Simulation summary

When an isolated pair of neutral S and Kr atoms (lowest electronic state found, head-on collision, by centre-of-mass energy) is calculated with scalar-relativistic ωB97M-V (remark: not checked against measurements), the distance of closest approach (at 1000 eV) is 0.524 Å and the distance of closest approach (at 3000 eV) is 0.347 Å.
We ran transition-state theory on optB88-vdW//r2SCAN+rVV10 (no better than guessing on published processes) on the initial uptake of RuO4 after the inhibitor (dimethylamino)trimethylsilane (100 Pa; a full layer wherever it stays) on bare Ru(0001) versus amorphous SiO2 with 4.1 OH per nm² (precursor at 10 Pa) (remark: r2SCAN+rVV10 missed its lab check on sticking probabilities; first steps on ideal surfaces, not a film's selectivity; one patch of a glass that a learned potential made; the slab has a lower form; this approach missed its lab check on selectivity; uptake on Ru(0001) may be too high; uptake on SiO2 may be too high) and found that its log10 of the uptake rate on Ru(0001) over that on SiO2 (150 °C) is 12.8 and its log10 of the uptake rate on Ru(0001) over that on SiO2 (250 °C) is 11.5.
We ran DD-r2SCAN on the V_N–Zr_Al center in aluminum nitride (in its lowest form at each charge) (remark: not checked against measurements) and found that its relaxation volume (charge -1, Fermi level at the valence band top) is 7.6 Å³, its relaxation volume (charge -1, Fermi level at the conduction band bottom) is 0.6 Å³, its slope of the formation energy with tensile biaxial strain in the (001) plane (charge -1, Fermi level at the valence band top) is -277 meV/%, its slope of the formation energy with tensile strain under uniaxial stress along [100] (charge -1, Fermi level at the valence band top, minimum over orientations) is -134 meV/% and its slope of the formation energy with tensile strain under uniaxial stress along [100] (charge -1, Fermi level at the valence band top, maximum over orientations) is -81 meV/%.
We ran r²SCAN on Br on O's site in α-Al2O3 (R-3c) (net spin 0 μB at charge +5 and 1 μB at charge +4) (remark: it has rearranged away from the named sites; one charge is never the lowest (negative U); an unsure charge correction; this method missed its lab check) and found that its transition level above valence band (+5/+4) is 0.27 eV and its transition level below conduction band (+5/+4) is 6.88 eV.
We ran PBEsol ΔSCF on r2SCAN+rVV10 geometries on a C atom (bonded to 3 H and N; one of 2 alike) of intact adsorbed 1,3-dimethylimidazol-2-ylidene on clean (100)-oriented TiN surface (coverage 0.86 per nm²) (remark: not checked against measurements; the hole is probably overscreened in this small cell) and found that its core-level C 1s binding-energy shift (relative to C bonded to 3 H and N in gaseous IMe, after adding the adsorbate-free surface's work function) is -1.37 eV.
When the reaction Al(N(CH3)2)2(Cp)* → Al(N(CH3)2)(Cp)* + N(CH3)2* on Al-terminated Al3Ti(110) is calculated with harmonic transition-state theory on RPBE//rev-vdW-DF2, the log10 of the forward rate constant in s⁻¹ (200 °C) is 9.7, the log10 of the forward rate constant in s⁻¹ (300 °C) is 10.3, the log10 of the forward rate constant in s⁻¹ (400 °C) is 10.8, the log10 of the backward rate constant in s⁻¹ (300 °C, per site at unit coverages) is 3.0 and the log10 of the reaction probability per collision from the gas (300 °C) is -4.9.
We ran GGA-PBEsol on wurtzite Al0.67Sc0.33N with B on 8.33% of the cation sites ((0001) film at 0% biaxial strain, one quasi-random Al28Sc16B4N48 cell, lowest unconstrained path found for polarization reversal in 48 formula units) (remark: not checked against measurements) and found that its switching barrier is 49.1 meV per formula unit.
When an O vacancy in amorphous In-Ga-Zn oxide (In:Ga:Zn = 2:1:3) (162-atom sample no. 2, Fermi level at the conduction band minimum, against ½O2) is calculated with HISS (remark: a learned potential made the glass; not checked against measurements; corrected for the glass's own relaxation), the lowest formation energy plus long-range migration barrier (charge +2) is 3.80 eV.
When a dangling bond on an N atom bonded to two Si, near the Si3N4–Si(001) interface (4.4 Å into the amorphous Si3N4 from interface 1) is calculated with TASK (remark: one site in one model; one charge is only metastable; the same calculation in HSE06 missed its lab check), the transition level above valence band of Si (+1/0) is -1.86 eV.
When an In atom (bonded to 6 O; 3.43 Å from the defect) at an O vacancy (charge +2; the missing O was bonded to 1 In, 1 Ga and 2 Zn; nearest metals Zn at 2.1 Å, Zn at 2.2 Å, Ga at 2.2 Å, In at 2.3 Å and Ga at 2.9 Å) in amorphous phase of InGaZnO4 (3 K/ps quench) is calculated with r²SCAN (remark: not checked against measurements; a learned potential made the glass; without the cell's charged background, about 0.2 eV higher per unit of positive charge; with the core hole its sign may differ), the initial-state In 1s binding-energy shift (relative to its element's mean in the defect-free film) is -0.09 eV and the initial-state In 1s binding-energy shift (relative to the same atom without the defect) is -0.12 eV.
When interstitial Ti in 4H-SiC (P63mc) (4H polytype, charge 0, spin 1, about Cs symmetry, nucleus: C with 4 Si at 1.80 to 1.97 Å and 1 Ti at 2.14 Å, 2.14 Å from the atom with the most spin, mean of 2 alike) is calculated with HSE06 (remark: the ground state is unsure), the isotropic ¹³C hyperfine coupling a is -0.29 MHz, the axial ¹³C hyperfine coupling b (A∥ = a + 2b) is 2.32 MHz, the net spin on the atom (in its Voronoi cell) is 0.083 electrons and the net p spin on the atom (in its PAW sphere) is 0.027 electrons.
We ran PBE0-D3(BJ)//ωB97X-D3(BJ) on the gas-phase EI fragmentation pathway SiClBr + e⁻ → SiBr + Cl⁺ + 2e⁻ (remark: not checked against measurements) and found that its thermochemical threshold energy at 0 K is 17.32 eV.
When anatase TiO2 with 2 Sc for Ti and 1 O vacancy in 12 formula units (lowest arrangement found, stress-free, space group P1, the ideal anatase cell's axes a ≤ b, single domain at 0 K and fixed strain) is calculated with GGA-PBEsol (remark: the same calculation in r2SCAN+rVV10 missed its lab check; the cell is polar, so this may be a frozen ferroelectric's response), the lowest principal static permittivity is 21.5, the middle principal static permittivity is 40.9 and the highest principal static permittivity is 44.8.
When the gas-phase reaction HfI(OMe)3 → HfI(OMe)2 + OMe is calculated with r2SCAN-D4//PBE0-D3(BJ) (remark: not checked against measurements), the bond dissociation enthalpy at 298 K is 472.1 kJ/mol.
We ran LDA on polar o-ZrO2 with 6.25% of the cations replaced by Y and 1.56% of the O sites left vacant as compensation (clamped to the polar phase's (111) plane at +2% biaxial strain, in its own lowest orientation, one quasi-random Zr30Y2O63 cell) (remark: not checked against measurements) and found that its shortest edge of the pseudocubic cell is 5.072 Å, its middle edge of the pseudocubic cell is 5.093 Å and its longest edge of the pseudocubic cell is 5.254 Å.
We ran LDA on orthorhombic Pca2_1 ZrO2 with Y and Ga on 3.12% and 3.12% of the cation sites and compensating V_O on 1.56% of the O sites (stress-free, one quasi-random Zr30YGaO63 cell, lowest unconstrained path found for polarization reversal in 32 formula units) (remark: not checked against measurements; its saddle is one of uniform reversal) and found that its switching barrier is 20.7 meV per formula unit.